Simulation summary

r2SCAN+SOC run on Ag3PTe4 in Pmn21, (100) surface, 8.6 Å film (remark: doubtful: it includes the strain energy of another functional's geometry) finished: surface energy γ = 0.2 J/m²
DFT (r2SCAN) run on trigonal rubidium sodium rhodium bromide Rb2NaRhBr6 in P-3m1 finished: mean atomic volume = 33 Å^3/atom
DFT (PBEsol) run on MgWRh2 in P4/mmm, Zr substituting for W, 1 in 8 finished: mean density of states in a window of roughly ±0.4 eV centred on E_F = 0.577 states/eV per atom
hybrid DFT (HSE06) run on K4H3Cl in Cmmm, neutral K vacancy (next to 1 Cl and 5 H), 48-atom cell finished: net magnetic moment of the simulation cell (spin only) = 1 μB
DFT (PBEsol) run on tetragonal RuRh2Pd intermetallic in P4/mmm, (110) surface, 3.8 Å thick layer finished: vacuum work function = 5.2 eV
hybrid DFT (HSE06) run on triclinic copper(II) tantalate (CuTa2O6) in P-1, (001) surface, 5.9 Å thick layer (remark: not the ground state) finished: theoretical bandgap energy = 4.2 eV [observed: bulk CuTa2O6 (phase not stated): band gap 2.4 eV (approximate)]
DFT (PBEsol) run on tetragonal zirconium tungsten oxide ZrW4O12 in I4/mmm finished: mean density of states in a window of roughly ±0.4 eV centred on E_F = 0.260 states/eV per atom
mBEEF run on Ta2WMoS8 in Imm2, P substituting for S (site 3 of 4), 1 in 16 finished: mean density of states in a window of roughly ±0.4 eV centred on E_F = 0.324 states/eV per atom
rVV10 run on RhSbSe4 in C2/m, sheet, 4 layers finished: electron affinity (EA) = 5.2 eV
PET-MAD-S 1.6 (machine-learned potential) run on rhombohedral Ta4Mo intermetallic in R-3m finished: G_Hill = 61.40 GPa, Young's modulus E in the Hill approximation = 162.5 GPa, C11 = 237.7 GPa, C12 = 115.9 GPa, C13 = 106.4 GPa, C33 = 248.5 GPa
DFT (PBEsol) run on hexagonal yttrium lutetium scandium oxide Y2LuScO6 in P-6m2, (11-20) surface, 3.6 Å thick layer finished: electron affinity (EA) = 2.1 eV
AM05 run on orthorhombic cadmium zinc sulfide Cd4Zn3S7 in Imm2, Sb substitutional on S (site 4 of 7), 1 in every 14 substituted (remark: doubtful: it includes the strain energy of another functional's geometry) finished: energy of substitution = 2.8 eV